Simulation summary

* Ag2SiS3 [Cmc21]: evGW0@r2SCAN calculated energy gap 2.58 eV
* Sc2NiIn2Sn4 [#65]: HSE06 calculated energy gap 0.00 eV
* CoRuCu10 [Cm]: HSE12 calculated energy gap 0.00 eV
* SrFeCoSi2, (100) film, about 12 Å thick: r2SCAN (remark: doubtful) calculated energy gap 0.00 eV
* (0 1 0)-oriented SrSnS2 surface [#11], 4.1 Å film: HSE06 calculated energy gap 2.60 eV
* (0 1 0)-oriented Hf3Pd2NiGaAl2 surface [#38], 12.2 Å film: r2SCAN+rVV10 calculated energy gap 0.00 eV
* (1 1 0)-oriented MgZrIrIn surface [#216], 9.3 Å film: HSE06 calculated energy gap 0.00 eV
* Ti4NO [I41md], (100) surface, 10.4 Å film: HSE06 calculated energy gap 0.00 eV
* (1 1 0)-oriented MnCoPtAl surface [#216], 8.4 Å film: GAM calculated energy gap 0.00 eV
* Y2ZrAs3 [I4/mmm], (001) surface, 16.8 Å film: HSE06 calculated energy gap 0.00 eV
* (11-20)-oriented Cs2PbF6 surface [#164], 12.8 Å film: r2SCAN+SOC calculated energy gap 4.12 eV
* Fe2Ge, (10-10) film, about 11 Å thick, with Ni for the outermost Fe: PBEsol calculated energy gap 0.00 eV